Computed values

Q: What does HSE06 give for CsNaLaF5 (space group C2/c)?
A: The calculated lowest direct bandgap is 8.05 eV and the calculated band-gap energy (incl. SOC) is 8.00 eV.

Task: estimate the r2SCAN result for the strontium zinc platinum oxide Sr2ZnPtO6 (space group C2/m).
Answer: unsigned on-site spin magnetic moment (Pt, w/ SOC) 0.46 Bohr magnetons, unsigned on-site spin magnetic moment (O, w/ SOC) 0.14 Bohr magnetons and net spin magnetisation including spin-orbit coupling 1.54 μB per formula unit

Q: What does r2SCAN give for NbCu2 intermetallic (space group P6/mmm)?
A: The Nb-site V_zz is 5.51 ×10²¹ V/m², the quadrupole asymmetry parameter for niobium is 0.00, the absolute value of eQV_zz/h at the niobium nucleus is 42.6 MHz, the highest-frequency Nb NQR line is 7.10 MHz, the Cu-site V_zz is 2.39 ×10²¹ V/m² and the quadrupole asymmetry parameter for copper is 0.00.

Q: What does r2SCAN give for Zr2RhPt9 intermetallic (space group P4/mmm)?
A: The net spin moment is 0.00 μB/atom.

Task: estimate the r2SCAN result for the barium copper arsenide BaCu2As2 (space group I4/mmm).
Answer: intraband plasma frequency 4.23 eV, square root of the mean-square Fermi velocity 5.35 ×10⁵ m/s, figure of merit ρ_0λ 15.4 ×10⁻¹⁶ Ω m², lowest free-carrier plasma energy 3.24 eV, maximum plasma frequency 4.65 eV and figure of merit ρλ along the optimal transport axis 13.0 ×10⁻¹⁶ Ω m²

Q: What does r2SCAN give for Ni2VSn intermetallic (space group C2/m)?
A: The largest sphere-integrated spin magnetic moment is 1.59 Bohr magnetons.

Task: estimate the r2SCAN result for Co2Pd2Pt5 intermetallic (space group P-1).
Answer: smallest cobalt–cobalt separation d_min 2.64 angstrom, shortest Co–Pt distance 2.66 angstrom, smallest platinum–platinum separation d_min 2.69 angstrom and smallest palladium–palladium separation d_min 2.70 angstrom

Task: estimate the r2SCAN result for SrCo2Al3 intermetallic (space group Cmcm).
Answer: d ln M/d ln V 1.54 and incompressibility K 84.6 GPa

Task: estimate the r2SCAN result for SrScPt2Cu intermetallic (space group I-4m2).
Answer: λ at the reflectance dip 470 nm and reflectivity at the dip wavelength 40 %

Q: What does r²SCAN+rVV10 give for GeNb2Se6 (space group C2/m)?
A: The CIELAB lightness L* is 67, the a* is 0.00, the colour coordinate b* is -2 and the chroma (C*_ab) is 2.

Task: estimate the r²SCAN+rVV10 shifted to the HSE06 gap result for C17H18N2S2 (space group P-1).
Answer: photon energy at which the direct absorption coefficient reaches 1 μm⁻¹ 4.22 eV, calculated absorption onset relative to the band gap 0.06 eV, photon energy at which the direct absorption coefficient reaches 10 μm⁻¹ 4.32 eV, 589 nm absorption coefficient due to k-conserving transitions 0.00 per μm and ideal solar cell efficiency η (thickness L = 0.5 μm, direct absorption) 0.0 %

Q: What does r2SCAN give for ScTi2Pd2In3 (space group Amm2)?
A: The Sc-3d N(E_F) per eV per Sc atom is 0.70, the Ti-3d N(E_F) per eV per Ti atom is 1.35, the Pd-4d N(E_F) per eV per Pd atom is 0.20, the In-5s N(E_F) per eV per In atom is 0.031 and the In-5p N(E_F) per eV per In atom is 0.25.

Task: estimate the r²SCAN+rVV10 result for the francium sodium niobium sulfide FrNa2NbS4 (space group I-42m).
Answer: in-plane (ab) electron effective mass 1.3 m_e and c-axis electron effective mass 0.97 m_e

Task: estimate the r²SCAN+rVV10 result for NO2RuF6 (space group Cmmm).
Answer: E_above_hull 0.0 meV/atom, cohesion energy 3.72 eV/atom and ρ_calc 3.48 g/cm³

Q: What does r²SCAN+rVV10 give for the potassium lutetium sulfide KLuS2 (space group P63/mmc)?
A: The electron effective mass is 0.54 m_e.

Q: What does r2SCAN give for BaMg8Zn4 intermetallic (space group I4/mmm)?
A: The number of electrons in occupied 5p states per Ba atom is 6.0, the occupied Ba 5p band center relative to the Fermi level is -13.52 eV, the number of electrons in occupied 3d states per Zn atom is 10 and the occupied Zn 3d band center relative to the Fermi level is -7.43 eV.

Q: What does r²SCAN+rVV10 give for the sodium manganese vanadium telluride Na2Mn2VTe6 (space group C2/m)?
A: The unsigned on-site spin magnetic moment (Mn, w/ SOC) is 3.89 Bohr magnetons, the unsigned on-site spin magnetic moment (V, w/ SOC) is 2.17 Bohr magnetons, the unsigned on-site spin magnetic moment (Te, w/ SOC) is 0.15 Bohr magnetons and the net spin magnetisation including spin-orbit coupling is 9.19 μB per formula unit.

Task: estimate the r2SCAN result for Y2Fe2Ni15 intermetallic (space group R-3m).
Answer: net spin moment 0.70 μB/atom

Task: estimate the r²SCAN+U result for the barium manganese vanadium oxide BaMn2V2O8 (space group R-3).
Answer: m*_DOS (electrons) 14 m_e, effective density of states in the conduction band at 300 K 1.4e+21 cm⁻³, energy separation to the next conduction band of the same spin 0.10 eV, effective mass of a hole (m*_h) 4.0 m_e, hole DOS mass m_dh 9.2 m_e and VB effective density of states at 300 K 7e+20 cm⁻³

Q: What does r²SCAN+rVV10 give for Rb2Ni2UTe4 (space group P-1)?
A: The E(VB) − E(VB−1) in the spin channel of the valence-band maximum is 0.08 eV.

Q: What does r2SCAN give for WN (space group Pnma)?
A: The hyperbolic bandwidth is 0.00 eV and the average interband contribution to Im(ε) in the 800–2500 nm range is 21.

Task: estimate the r2SCAN result for the sodium protactinium sulfide Na3PaS4 (space group Cmmm).
Answer: ratio of bulk modulus to shear modulus 1.66, longitudinal speed of sound 4.21 km/s, sound velocity v_T (shear mode) 2.43 km/s, average speed of sound 2.70 km/s, θ_Debye 283 K and minimum phonon thermal conductivity 0.63 W m-1 K-1

Task: estimate the r2SCAN result for Mg5Ag3 (space group I4/mmm).
Answer: number of electrons in occupied 4d states per Ag atom 9.9 and occupied Ag 4d band center relative to the Fermi level -5.39 eV

Task: estimate the r2SCAN result for Zr2Au2InAl intermetallic (space group Pm).
Answer: V/N 21.6 A^3/atom